Computed values

[our DFT code (PBEsol)] Si: silicon with 1 Ni, 1 P and 2 H added, and 2 Si removed, structure b5b307: energy difference ΔE with respect to the starting configuration = -0.39 eV
[r²SCAN] Cu3Zn2S4 (space group Pm), nonmagnetic calculation: ρ = 4.69 g/cm3, E_coh = 3.49 eV/atom, total DOS at the Fermi energy = 0.305 per eV per atom
[r²SCAN] RaThN2 (space group R-3m): E_f = -1.2 eV/atom
[PBE] RbTh3As4 (space group R-3m): cell volume per atom = 31 Å3/atom
[r²SCAN] Dy2Ni2Sn (space group Immm) (remark: 4f levels left out): computed band gap E_g = 0.0 eV
[an optimally tuned hybrid with spin-orbit coupling] Ba3Cu2H8 (space group R-3m): computed band gap E_g = 3.1 eV
[VASP (PBEsol) with Borisov's relation] Cu–0.15 at.% Zr alloy (90 nm grain size, Σ5(310) GBs): activation energy for host-metal diffusion in the solute-covered grain boundary = 1.60 eV, residual solute content in the grains = 0.025 at%, energy of the segregated relative to the unsegregated state = -1.75 eV, log₁₀(t_f/h) = 6.43
[PBE] NbRe (space group Pm-3m): ρ = 14.13 g/cm3, formation energy ΔE_cp relative to the most competing phases = -140 meV/atom, E_coh = 7.70 eV/atom, total DOS at the Fermi energy = 0.26 per eV per atom [experiment: Nb0.5Re0.5 (alloy, σ, P42/mnm): density 14.4 g/cm³]
[r²SCAN] TaRh2B (space group Pnma): modulus of rigidity = 76 GPa, elastic modulus (E) = 210 GPa
[r2SCAN+rVV10, averaged at 300 K] YGaF6 (space group R-3): average hole effective mass = 10.20 mₑ
[r²SCAN] TbNi2As2 (space group P4/nmm): E_f = -0.9 eV/atom
[r2SCAN+rVV10] Tl2TeI6 (space group P21/c): magnetization M = 0.0 μ_B/atom
[r²SCAN] FeCo2Si6 (space group Immm): ρ = 5.01 g/cm3, formation energy ΔE_cp relative to the most competing phases = 71 meV/atom, E_coh = 4.97 eV/atom, total DOS at the Fermi energy = 0.48 per eV per atom
[r²SCAN] Na2SiO2(OH)2 (space group C2): E_f = -2.0 eV/atom
[HSE06] ScZrN2 (space group R-3m): computed band gap E_g = 0.0 eV
[HSE06] α-Pb3V2O8 (space group C2): computed band gap E_g = 4.0 eV
[r²SCAN] CsPt2P2 (space group I4/mmm), (1 0 3) surface: WF = 3.2 eV
[r2SCAN+rVV10] YAsSe (space group P4/nmm): ρ = 6.11 g/cm3, formation energy ΔE_cp relative to the most competing phases = 21 meV/atom, E_coh = 5.04 eV/atom, total DOS at the Fermi energy = 0.12 per eV per atom
[r²SCAN] Ba2Sr2Pd11Cd2 (space group R-3m), (0001) surface: WF = 1.6 eV
[RPBE] LiSrHfPd (space group P4/nmm), (0 0 1) surface: nitrogen adsorption energy calculated with the RPBE functional = -0.94 eV
[r²SCAN] Ra2BaZrO5 (space group Ima2): ρ = 7.09 g/cm3, formation energy ΔE_cp relative to the most competing phases = 120 meV/atom, E_coh = 5.80 eV/atom
[VASP (PBEsol with hybrid band edges)] BAs:Ge (N_Ge = 10^19.6 cm⁻³, T_growth = 900 °C, anion share = 0.35): decimal logarithm of the hole number density per cubic centimetre = 19.51, log₁₀ of the solubility C_sol in cm⁻³ = 18.18, chemical potential excess over saturation = 0.643 eV
[r²SCAN] La2Zr2O7 (space group Fd-3m): constant-volume dP/dT at 300 K calculated with the r2SCAN functional = 4.85 MPa/K
[r2SCAN+rVV10] cesium sulfide (Cs2S) (space group P-3m1): computed direct band gap = 2.63 eV